Computed values

When a Ti-for-vanadium substitution in Mo<sub>3</sub>N<sub>4</sub>V (P-3m1, trigonal) (1/4 substitution) is calculated with PBEsol, the density of states within about 0.4 eV of the Fermi level is 0.412 states/eV per atom.
When the (101) surface of MnFe (P4/mmm) (7.9 Å film) is calculated with LDA (remark: doubtful), the density of states within about 0.2 eV of the Fermi level is 1.357 states/eV per atom.
We ran r2SCAN+rVV10 on a P-for-Se substitution (site 1 of 3) in Ga<sub>2</sub>In<sub>2</sub>Se<sub>3</sub>Te (P1, triclinic) (+1% biaxial strain in the (100) plane (indexed on the ordered cell), 1 in 12) and found that its calculated widest gap near the Fermi level is 0.396 eV and its calculated gap between filled and empty levels is 0.000 eV.
We ran HSE06 on an atomically thin sheet of Sb<sub>2</sub>SnTe<sub>4</sub> (R-3m, rhombohedral) (2 layers thick) and found that its calculated band gap is 0.54 eV.
When B<sub>2</sub>Li<sub>4</sub>Pd<sub>3</sub>Pt<sub>3</sub> (P2<sub>1</sub>, monoclinic) is calculated with PBEsol, the lattice constant a is 6.655 Å, the lattice constant b is 6.892 Å and the lattice constant c is 6.679 Å.
We ran PET-OMAD-S (machine-learned potential) on Al<sub>2</sub>As<sub>5</sub>Ga<sub>2</sub>In (Cm, monoclinic) and found that its shear modulus (Hill average) is 33.11 GPa, its Young's modulus (Hill average) is 84.36 GPa, its Poisson's ratio (Hill average) is 0.274, its Vickers hardness (empirical estimate) is 4.999 GPa, its longitudinal speed of sound in a polycrystal is 4.725 km/s and its transverse speed of sound in a polycrystal is 2.636 km/s.
When a (110)-oriented C<sub>2</sub>HfZr surface (P4/mmm, tetragonal) (7.0 Å thick) is calculated with LDA, the density of states within about 0.2 eV of the Fermi level is 0.207 states/eV per atom.
We ran PBE on a Bi-for-Sb substitution in LaSbTe (P4/nmm, tetragonal) (1/8 substitution) and found that its substitution energy is 0.18 eV.